Simulation summary

[optB86b-vdW] A15 V3Rh (remark: doubtful): density of states within about 0.2 eV of the Fermi level = 0.803 states/eV per atom
[TPSS] PtAl in R-3m, rhombohedral: density of states within about 0.2 eV of the Fermi level = 0.270 states/eV per atom, mean Fermi velocity = 9.733 10⁵ m/s, energy relative to the P213 structure = 251.3 meV/atom
[PBE] WSe3 in P4/nmm (remark: doubtful): density of states within about 0.2 eV of the Fermi level = 0.206 states/eV per atom
[SCAN] SrGa2 in P6/mmm: density of states within about 0.2 eV of the Fermi level = 0.404 states/eV per atom, mean Fermi velocity = 6.039 10⁵ m/s
[PBEsol] MgAgZn2 in Fm-3m, cubic, pressure: 4 GPa: density of states within about 0.2 eV of the Fermi level = 0.226 states/eV per atom, mean Fermi velocity = 12.78 10⁵ m/s
[PBEsol] Au2CoSn in Fm-3m: density of states within about 0.2 eV of the Fermi level = 1.256 states/eV per atom, mean Fermi velocity = 2.432 10⁵ m/s, spin polarisation near the Fermi level = -66.60 %, largest spin moment on one atom = 1.475 μB
[PBEsol] palladium oxide in P6_3mc, hexagonal: density of states within about 0.2 eV of the Fermi level = 0.604 states/eV per atom, mean Fermi velocity = 3.089 10⁵ m/s
[PBE] titanium in Fm-3m, cubic: density of states within about 0.2 eV of the Fermi level = 1.735 states/eV per atom, mean Fermi velocity = 3.362 10⁵ m/s, shear modulus (Hill average) = 36.66 GPa, Young's modulus (Hill average) = 98.69 GPa, elastic constant C11 = 132.1 GPa, elastic constant C12 = 94.33 GPa [experimental value: Ti (P63/mmc): Young's modulus = 110 GPa (approximate); Ti (phase not stated): shear modulus = 44 GPa (listed as C44 of isotropic polycrystal)]
[optB88-vdW] CsCl-type ScAl: density of states within about 0.2 eV of the Fermi level = 0.414 states/eV per atom, mean Fermi velocity = 4.370 10⁵ m/s, shear modulus (Hill average) = 38.29 GPa, Young's modulus (Hill average) = 98.43 GPa, elastic constant C11 = 89.41 GPa, elastic constant C12 = 69.98 GPa
[LDA] MgAl2NbO6 in R32, rhombohedral: density of states within about 0.2 eV of the Fermi level = 0.465 states/eV per atom
[PBEsol] PdCu5 in C2/m, +0.8% biaxial strain in the (010) plane: density of states within about 0.2 eV of the Fermi level = 0.318 states/eV per atom
[r2SCAN] NbMoAs2 in P-6m2, hexagonal, shear strain of +1.2% between the [1-100] and [11-20] directions: density of states within about 0.2 eV of the Fermi level = 0.652 states/eV per atom